First-principles data

Within ωB97M-V/C-PCM//B3LYP-D4, the aqueous cleavage of the Ge-O bond of GeF3-OGe(OH)3 (a cluster model of GeO2) by HF with H3O⁺ (3 further explicit waters, etchant at 1 mol/L, its parts already together, associative path) (remark: this method missed its lab check) is found to have a Gibbs free energy of activation ΔG‡ at 25 °C for the greatest climb from the reactants or any previously reached minimum of 48.5 kJ mol⁻¹ and a log₁₀(k_TST/s⁻¹) per bond (25 °C, [preassociated etchant] = 1 M) of 4.3.
the aqueous cleavage of the Si-Ge bond of Si(GeH3)(OH)2-GeH3 (a cluster model of SiGe) by OH⁻ (no further explicit waters, etchant at 1 mol/L, associative path) was studied in ωB97M-V/C-PCM//B3LYP-D4 (remark: this method missed its lab check; with so few waters the barrier may be far off; ωB97M-V's barriers for Ge and SiGe are far above those from measured etch rates), where its Gibbs free energy of activation ΔG‡ at 25 °C for the greatest climb from the reactants or any previously reached minimum equals 49.2 kJ mol⁻¹ and its common logarithm of the transition-state theory (TST) rate per bond per second in 1 molar etchant at 25 °C equals 4.2.
aq. H2O2 oxidation of GeH2(OH)-SeGeH3 (Ge-Se bond, GeSe cluster model) (3 extra explicit H2O, [etchant] = 1 M, multistep oxidation pathway) was studied in PBE0-D3(BJ)/SMD//B3LYP-D4 (remark: this method missed its lab check; B3LYP-D4 and ωB97M-V disagree, so the saddle may be misplaced), where its Gibbs free energy of activation ΔG‡ at 25 °C for the greatest climb from the reactants or any previously reached minimum equals 114.1 kJ mol⁻¹ and its common logarithm of the transition-state theory (TST) rate per bond per second in 1 molar etchant at 25 °C equals -7.2.
Within LC-ωPBE-D3(BJ)/SMD//B3LYP-D4, the hydrolysis of the Si-Si bond in SiH2(SiH3)-SiH3 (a cluster model of silicon) in aqueous solution (microsolvated by 6 additional waters, in pure water, direct adduct-free channel) (remark: this method missed its lab check) is found to have a Gibbs free energy of activation ΔG‡ at 25 °C for the greatest climb from the reactants or any previously reached minimum of 125.4 kJ mol⁻¹ and a common logarithm of the transition-state theory (TST) rate per bond per second in pure water at 25 °C of -9.2.
Within PBE0-D3(BJ)/SMD//B3LYP-D4, the aqueous oxidation of the Si-Si bond of SiF3-SiH2PH2 (a cluster model of phosphorus-doped silicon) by peracetic acid (3 extra explicit H2O, [etchant] = 1 M, multistep oxidation pathway) (remark: this method missed its lab check) is found to have a Gibbs free energy of activation ΔG‡ at 25 °C for the greatest climb from the reactants or any previously reached minimum of 34.1 kJ mol⁻¹ and a common logarithm of the transition-state theory (TST) rate per bond per second in 1 molar etchant at 25 °C of 6.8.
the aqueous-phase oxidation of Si(GeH3)(OH)2-GeH3 (a cluster representing SiGe) at the Si-Ge bond by the HO2⁻ ion (multistep oxidation pathway, [etchant] = 1 M, without additional explicit water) was studied in PBE0-D3(BJ)/SMD//B3LYP-D4 (remark: this method missed its lab check; with so few waters the barrier may be far off; ωB97M-V's barriers for Ge and SiGe are far above those from measured etch rates), where its Gibbs free energy of activation ΔG‡ at 25 °C for the greatest climb from the reactants or any previously reached minimum equals 39.2 kJ mol⁻¹ and its common logarithm of the transition-state theory (TST) rate per bond per second in 1 molar etchant at 25 °C equals 5.9.
Within ωB97M-V/SMD//B3LYP-D4, aqueous Si–N cleavage in a silicon nitride cluster model (ring Si(NH2)2NH(SiH2NH)3, site Si(NH2)2-NH, etching species OH⁻) (microsolvated by 3 extra waters, 1 mol/L etchant, associative route, not the most favorable path found) (remark: this method missed its lab check; ωB97M-V's Si-N barriers are far below those from measured etch rates) is found to have a Gibbs free energy of activation ΔG‡ at 25 °C for the greatest climb from the reactants or any previously reached minimum of 75.1 kJ mol⁻¹.
the cleavage of the Cd–S bond by H3PO4 in water for the Cd(OH)(H2O)2-SH cluster model of CdS (1 M etchant, 3 extra explicit solvent waters, competing path to the lowest found, bond from metal to incoming group forms first) was studied in ωB97M-V/C-PCM//B3LYP-D4 (remark: this method missed its lab check; the metal has fewer neighbors than in many solids, so may react far more easily than its film; the metal may hold too few waters; ωB97M-V's barriers on metals are below measured ones), where its Gibbs free energy of activation ΔG‡ at 25 °C for the greatest climb from the reactants or any previously reached minimum equals 66.1 kJ mol⁻¹.
the wet-etch step in which aqueous OH⁻ breaks the Sc-O bond of the Sc2O3 cluster model Sc(OH)F(H2O)-OSc(OH)2(H2O) (3 extra explicit H2O, [etchant] = 1 M, hydrolysis pathway) was studied in PBE0-D3(BJ)/SMD//B3LYP-D4 (remark: this method missed its lab check; the metal has fewer neighbors than in many solids, so may react far more easily than its film; the metal may hold too few waters; ωB97M-V's barriers on metals are below measured ones; forms with a further bridge, which can be much lower, were left out), where its Gibbs free energy of activation ΔG‡ at 25 °C for the greatest climb from the reactants or any previously reached minimum equals 35.1 kJ mol⁻¹ and its common logarithm of the transition-state theory (TST) rate per bond per second in 1 molar etchant at 25 °C equals 6.6.
the aqueous reaction SiH(OH)2-NHSiH3 + H2F3⁻ (Si–N scission, SiN_x cluster model) (associative attack at 1 molar etchant, with 3 more water molecules included explicitly) was studied in ωB97M-V/C-PCM//B3LYP-D4 (remark: this method missed its lab check; ωB97M-V's Si-N barriers are far below those from measured etch rates), where its Gibbs free energy of activation ΔG‡ at 25 °C for the greatest climb from the reactants or any previously reached minimum equals 53.3 kJ mol⁻¹ and its common logarithm of the transition-state theory (TST) rate per bond per second in 1 molar etchant at 25 °C equals 3.5.
aq. H2O2 oxidation of Ge(OH)F2-SiH3 (Ge-Si bond, SiGe cluster model) (with 3 more explicit water molecules and 1 mol dm⁻³ etchant, oxidation in more than one step, not the most favourable route found) was studied in ωB97M-V/SMD//B3LYP-D4 (remark: this method missed its lab check; rough, as a constrained structure stands in for a saddle; probably too high, as this functional overestimates saddles with a long O-O bond; ωB97M-V's barriers for Ge and SiGe are far above those from measured etch rates), where its Gibbs free energy of activation ΔG‡ at 25 °C for the greatest climb from the reactants or any previously reached minimum equals 91.6 kJ mol⁻¹.
F⁻-mediated splitting of Si(OSiH3)(OH)2-OSiH3 (SiO2 model cluster) at its Si–O bond under aqueous conditions (associative attack at 1 molar etchant, with 4 more water molecules included explicitly) was studied in PBE0-D3(BJ)/SMD//B3LYP-D4 (remark: this method missed its lab check), where its Gibbs free energy of activation ΔG‡ at 25 °C for the greatest climb from the reactants or any previously reached minimum equals 60.7 kJ mol⁻¹ and its common logarithm of the transition-state theory (TST) rate per bond per second in 1 molar etchant at 25 °C equals 2.2.
Within r²SCAN-D4/SMD//B3LYP-D4, germanium–germanium bond cleavage of Ge(OGeH3)(GeH3)2–GeH3 by OH⁻ in water, modelling germanium under its native oxide (explicit solvation by 3 extra waters, 1 molar etchant, direct channel, not via an adduct) (remark: this method missed its lab check; ωB97M-V's barriers for Ge and SiGe are far above those from measured etch rates) is found to have a Gibbs free energy of activation ΔG‡ at 25 °C for the greatest climb from the reactants or any previously reached minimum of 78.2 kJ mol⁻¹ and a common logarithm of the transition-state theory (TST) rate per bond per second in 1 molar etchant at 25 °C of -0.9.
Within ωB97M-V/C-PCM//B3LYP-D4, the aqueous oxidation of the Si-Si bond of SiF3-SiH(SiH3)2 (a cluster model of silicon) by H2O2 (3 further explicit waters, etchant at 1 mol/L, multistep oxidation) (remark: this method missed its lab check) is found to have a Gibbs free energy of activation ΔG‡ at 25 °C for the greatest climb from the reactants or any previously reached minimum of 71.1 kJ mol⁻¹ and a common logarithm of the transition-state theory (TST) rate per bond per second in 1 molar etchant at 25 °C of 0.3.
hydrolysis of the Si–N bond in the silicon nitride cluster model SiF3-NHSiH3 by water in aqueous solution (model with 6 extra explicit waters, reacting associatively in pure water) was studied in PBE0-D3(BJ)/SMD//B3LYP-D4 (remark: this method missed its lab check; rough, as its top isn't a saddle; ωB97M-V's Si-N barriers are far below those from measured etch rates), where its Gibbs free energy of activation ΔG‡ at 25 °C for the greatest climb from the reactants or any previously reached minimum equals 25.6 kJ mol⁻¹ and its common logarithm of the transition-state theory (TST) rate per bond per second in pure water at 25 °C equals 8.3.
the aqueous oxidation of the Ge-Ge bond of GeH2(OH)-GeH3 (a cluster model of germanium) by H2O2 with F⁻ (3 further explicit waters, etchant at 1 mol/L, its parts already together, an alternative to the lowest path found, multistep oxidation) was studied in PBE0-D3(BJ)/SMD//B3LYP-D4 (remark: this method missed its lab check; rough, as a constrained structure stands in for a saddle; ωB97M-V's barriers for Ge and SiGe are far above those from measured etch rates), where its Gibbs free energy of activation ΔG‡ at 25 °C for the greatest climb from the reactants or any previously reached minimum equals 123.2 kJ mol⁻¹.
Within ωB97M-V/SMD//B3LYP-D4, Si–C scission (cluster: Si(OSiH3)(OH)2-CH3, model for: low-k OSG, etchant: aq. NH2O⁻) (plus 3 explicit H2O, etchant conc. 1 M, proceeding directly with no adduct on a path other than the lowest found) (remark: this method missed its lab check) is found to have a Gibbs free energy of activation ΔG‡ at 25 °C for the greatest climb from the reactants or any previously reached minimum of 155.5 kJ mol⁻¹.
Within DLPNO-CCSD(T)/CBS//B3LYP-D4 plus ωB97M-V/SMD solvation, the aqueous oxidation of the Si-B bond of Si(OH)3-BH3⁻ (a cluster model of boron-doped silicon) by HO2⁻ (3 additional explicit water molecules, 1 M etchant, single-step oxidation) (remark: this method missed its lab check; continuum solvation is poor at so high a charge) is found to have a Gibbs free energy of activation ΔG‡ at 25 °C for the greatest climb from the reactants or any previously reached minimum of 68.8 kJ mol⁻¹ and a common logarithm of the transition-state theory (TST) rate per bond per second in 1 molar etchant at 25 °C of 0.7.
Within r²SCAN-D4/SMD//B3LYP-D4, aq. H2O2 oxidation of Si(OH)3-Ge(GeH3)3 (Si-Ge bond, SiGe cluster model) (3 extra explicit H2O, [etchant] = 1 M, multistep oxidation pathway) (remark: this method missed its lab check; ωB97M-V's barriers for Ge and SiGe are far above those from measured etch rates) is found to have a Gibbs free energy of activation ΔG‡ at 25 °C for the greatest climb from the reactants or any previously reached minimum of 56.2 kJ mol⁻¹ and a common logarithm of the transition-state theory (TST) rate per bond per second in 1 molar etchant at 25 °C of 2.9.
Within r²SCAN-D4/SMD//B3LYP-D4, the reaction of F⁻(aq) with the low-k SiOCH model cluster Si(CH3)(OH)2-CH3 that breaks the Si–C bond (+3 explicit H2O, [etchant] = 1 mol/L, alternative to the lowest-barrier path, dissociative) (remark: this method missed its lab check; rough, as a constrained structure stands in for a saddle) is found to have a Gibbs free energy of activation ΔG‡ at 25 °C for the greatest climb from the reactants or any previously reached minimum of 180.4 kJ mol⁻¹.
the rupture of the Si–N linkage of Si(NHSiH3)(NH2)2-NHSiH3, a molecular model of silicon nitride, by F⁻ together with NH4⁺ in aqueous medium (associative mechanism, 3 additional explicit waters, preformed etchant complex at 1 mol/L) was studied in LC-ωPBE-D3(BJ)/SMD//B3LYP-D4 (remark: this method missed its lab check; probably overstates the barrier, as another protonated group would leave first; ωB97M-V's Si-N barriers are far below those from measured etch rates), where its Gibbs energy of activation at 25 °C taken as the largest increase from the reactants or any preceding minimum on or off the reaction path equals 50.6 kJ mol⁻¹ and its log₁₀(k_TST/s⁻¹) per bond (25 °C, [preassociated etchant] = 1 M) equals 3.9.
rupture of the silicon–oxygen bond of the low-k organosilicate model compound Si(CH3)F2-OSiH3 by the combined action of HF and H3O⁺ in an aqueous medium (explicit solvation by 3 extra waters, 1 molar etchant in preassociated form, associative channel, distinct from the lowest channel identified) was studied in LC-ωPBE-D3(BJ)/SMD//B3LYP-D4 (remark: this method missed its lab check), where its Gibbs free energy of activation ΔG‡ at 25 °C for the greatest climb from the reactants or any previously reached minimum equals 71.4 kJ mol⁻¹.
HF2⁻-induced splitting of the Ge–N bond in the oxidized germanium nitride surface model GeF3-NH2 under aqueous conditions (microsolvated by 3 extra waters, 1 mol/L etchant, associative route, not the most favorable path found) was studied in LC-ωPBE-D3(BJ)/SMD//B3LYP-D4 (remark: this method missed its lab check; rough, as a constrained structure stands in for a saddle), where its Gibbs free energy of activation ΔG‡ at 25 °C for the greatest climb from the reactants or any previously reached minimum equals 91.8 kJ mol⁻¹.
Within ωB97M-V/SMD//B3LYP-D4, aq. H2SO5 oxidation of GeH(OH)2-SiH3 (Ge-Si bond, SiGe cluster model) (+3 explicit H2O, [etchant] = 1 mol/L, preassociated, alternative to the lowest path, stepwise oxidation) (remark: this method missed its lab check; ωB97M-V's barriers for Ge and SiGe are far above those from measured etch rates) is found to have a Gibbs free energy of activation ΔG‡ at 25 °C for the greatest climb from the reactants or any previously reached minimum of 80.7 kJ mol⁻¹.